Calculated properties

We ran PBEsol on the CuAgCo (112̄0) surface [P3m1] (4.0 Å film) (remark: not the ground state) and found that its electron work function is 4.5 eV.
When In₂NP [P3m1] is calculated with PBEsol, the V/N is 20 Å3/atom.
When a neutral Cd vacancy (next to 2 Cl and 4 I) in Cd2I3Cl [R-3m] (24-atom cell, from the pure elements) is calculated with r2SCAN+D3(BJ), the defect formation enthalpy ΔHf is 4.0 eV.
When Rb₂SeBr₆ [I4/mmm] is calculated with PBEsol+D3(BJ), the calculated bandgap is 1.6 eV.
We ran HSE06@PBE on a sheet of PbSe [Cmcm] (3 layers) and found that its calculated Eg^dir is 1.426 eV. When bulk PbSe (rocksalt, Fm-3m) is measured, the smallest direct gap is 0.29 eV (300 K).
We ran PBE+D3 on the (110) surface of 3C-SiC [F-43m] (10.8 Å film, hydrogen-capped) and found that its VBM depth below vacuum is 5.1 eV.
We ran HSE06@PBE on a sheet of MoWS₂Se₂ [Cm] (1 layer) and found that its VBM depth below vacuum is 5.6 eV.
We ran HSE06@PBE on the AlIn₂PAs₂ (010) surface [Cm] (4.1 Å film) and found that its conduction band minimum below the vacuum level is 3.4 eV.